N_O-H complex near the a-HfO2/a-InGaZn4O7 interface, 2.7 Å from interface 1 on the amorphous InGaZn4O7 side; HSE06 (remark: one site in one model; shallow levels aren't counted; the passivant doesn't stay bonded at the defect; includes a wider rearrangement of the stack; a more oxidized form may be more stable; its depth differs with its charge); stable charge with the Fermi level at the VBM of amorphous InGaZn4O7: 6 e